Simulation summary

According to PBEsol+D3(BJ), the (11-20) surface of NaCd4P3 (R-3m) (4.3 Å film) (remark: doubtful: it includes the strain energy of another functional's geometry) has a γ_surf of 0.88 J/m².
According to PBEsol, the (101̄0) surface of hexagonal zirconium(II) oxide (16.7 Å thick film) has a γ_surf of 2.38 J/m².